r²SCAN gives H at a vacancy trap on the C sublattice of titanium carbosilicide (Ti3SiC2) [P63/mmc, #194] (remark: not checked against measurements) a common logarithm of the vacancy content per matrix atom that puts half of the H in H–vacancy complexes at 100 °C of -17.2, a common logarithm of the vacancy content per matrix atom that puts half of the H in H–vacancy complexes at 400 °C of -9.6 and a common logarithm of the vacancy content per matrix atom that puts half of the H in H–vacancy complexes at 800 °C of -6.1.
LC-ωPBE-D3(BJ)/SMD//B3LYP-D4 predicts that the BF2-OSi(OH)3 + F⁻ reaction in water (B-O cleavage, borosilicate glass cluster model) (3 extra explicit H2O, [etchant] = 1 M, associative pathway) (remark: this method missed its lab check; the vibrations don't confirm a saddle) has a Δ‡G at 25 °C (greatest increase from the reactants or any preceding local minimum, counting those off the path) of 96.6 kJ mol⁻¹ and a base-10 logarithm of the per-bond Eyring rate in s⁻¹ at 25 °C and an etchant concentration of 1 mol L⁻¹ of -4.1.
r2SCAN+rVV10 predicts that cation-codoped polar orthorhombic ZrO2 containing Y (3.12% of cation sites) and V (3.12% of cation sites) (all stresses relaxed to zero, one SQS model Zr30YVO64, homogeneous (not domain-wall) switching with polar and spacer layers swapped) (remark: this method missed its lab check; real films switch at far lower fields) has an intrinsic coercive field for forward switching, from the steepest slope of the energy path of 7.5 MV/cm and a backward-switching intrinsic Ec, from the steepest gradient of the energy–polarization path of 8.2 MV/cm.
transition-state theory on r2SCAN+rVV10 gives the etch step (*O)3Si(NH2) + HCl(g) → (*O)3SiCl + NH3(g) (HCl replacing NH2) on α-cristobalite SiO2(101) with 4.9 NH2 per 100 Å² (computational cell spanning 1.63 nm² in the surface plane) (remark: this method missed its lab check on barriers; a higher saddle may lie on the way; a lower path may exist; the saddle covers only a later part of the step; the surface is metastable, as it has a lower form) a log10 of the reaction rate per free site in s⁻¹ from the gas phase at 1 Torr and 250 °C of -3.1 and a log10 of the reaction rate per free site in s⁻¹ from the gas phase at 1 Torr and 600 °C of -0.7.
DD-r2SCAN predicts that Sb on Hf's site in HfSiO4 [I41/amd] (net spin 0 μB at charge -3 and 1 μB at charge -4) (remark: one charge is never the lowest (negative U)) has a (3−/4−) charge transition level above the VBM of 7.42 eV and a (3−/4−) charge transition level below the CBM of 1.16 eV.
HSE06 on r2SCAN geometries predicts that a Ga atom (bonded to 4 O; 1.83 Å from the defect) at an O vacancy (charge +2; the missing O was bonded to 2 Ga and 1 Zn; nearest metals Ga at 1.8 Å, Zn at 1.9 Å, Ga at 2.7 Å, In at 3.1 Å and Zn at 3.1 Å) in amorphous In-Ga-Zn oxide (In:Ga:Zn = 1:3:6) (remark: such values missed their lab check; a learned potential made the glass; the sign means little, as η is near 1) has a ⁷¹Ga quadrupolar coupling constant C_Q of -24.3 MHz.
HSE06 ΔSCF on r2SCAN+rVV10 geometries gives a Hf atom (in C8H19HfO3; bonded to 3 O, and to 2 O of the surface) of the adsorbed product of the step O-Hf(OtBu)3* + H2O → O-Hf(OH)(OtBu)2* + tBuOH (earlier: Hf(OtBu)4 binds at O-H and loses OtBu as tBuOH) on (-111)-oriented monoclinic HfO2 after surface hydroxylation (2.3 × 10¹⁴ terminal and 2.3 × 10¹⁴ bridging OH groups/cm²) (adsorbate coverage of 0.76 per nm²) (remark: its lab check passed, but had no case like this; its calibration, in a metal, may not carry over; the product may have lower forms; less sure for a transition metal in a compound) an EB(Hf 4f7/2) (adsorbate-free surface E_vac = 0, calibrated to one experimental line) of 21.38 eV.
r²SCAN predicts that an O atom (bonded to 2 Ga and 1 Zn; to 2 Ga and 2 Zn without the defect; 2.92 Å from the defect) at an O vacancy (charge 0; the missing O was bonded to 1 Ga and 2 Zn; nearest metals Zn at 1.5 Å, Ga at 1.7 Å, Zn at 1.9 Å, Ga at 3.2 Å and In at 3.6 Å) in amorphous In-Ga-Zn oxide (In:Ga:Zn = 1:4:1) (remark: not checked against measurements; a learned potential made the glass; includes a lasting rearrangement of the glass; with the core hole its sign may differ) has an O 1s binding energy shift in the initial-state approximation, relative to the O mean in the pristine film of 0.20 eV and a ΔEB(O 1s, initial state) with respect to the same site in the defect-free cell of -0.09 eV.
G0W0@ωB97X-D3(BJ)//ωB97X-D3(BJ) gives gaseous IrOCl2 (name: dichlorooxoiridium) (remark: not checked against measurements) an electron binding energy of occupied level 7, numbered downward from the highest with degenerate levels taken together of 12.7 eV, an electron binding energy of occupied level 8, numbered downward from the highest with degenerate levels taken together of 13.0 eV, an electron binding energy of occupied level 9, numbered downward from the highest with degenerate levels taken together of 13.4 eV, an electron binding energy of occupied level 10, numbered downward from the highest with degenerate levels taken together of 13.6 eV, an electron binding energy of occupied level 11, numbered downward from the highest with degenerate levels taken together of 14.4 eV and an electron binding energy of occupied level 12, numbered downward from the highest with degenerate levels taken together of 15.2 eV.
HSE06 predicts that magnesium on the zirconium site neighboring niobium on the zirconium site in m-zirconium(IV) oxide (-2 charge state, S = 1/2, symmetry close to C1) has an integrated spin density summed over all Mg sites of 0.00 electrons, an integrated spin density summed over all Nb sites of 0.76 electrons, an integrated spin density summed over all O sites of 0.19 electrons and an integrated spin density summed over all Zr sites of 0.06 electrons.
harmonic transition-state theory on RPBE//rev-vdW-DF2 predicts that dissociation of adsorbed N2H4 into 2 adsorbed NH2 on Rh(111) at a F precoverage of 11.9 nm⁻² (1.01 nm² of surface per periodic cell) (remark: any barrier to entering the layer is left out) has a log10 of the reactive sticking coefficient at 300 °C, neglecting site blocking by the layer of -8.3.
HSE06 gives B on Si's site next to Hf on Si's site in beta-Si3N4 [P63/m] (in its lowest form at each charge) (remark: the supercell may bias an open shell's anisotropy; not checked against measurements) an ε(0/-1) − E_VBM at ΔV/V = -1.5% (hydrostatic) of 0.912 eV, an ε(0/-1) − E_VBM at ΔV/V = +1.5% (hydrostatic) of 0.886 eV, a (0/-1) charge transition level above the VBM at -2% biaxial strain in the (001) plane of 0.786 eV, a (0/-1) charge transition level above the VBM at -1% strain under uniaxial stress along [100], most favorable defect orientation of 0.890 eV and a (0/-1) charge transition level above the VBM at +1% strain under uniaxial stress along [100], most favorable defect orientation of 0.924 eV.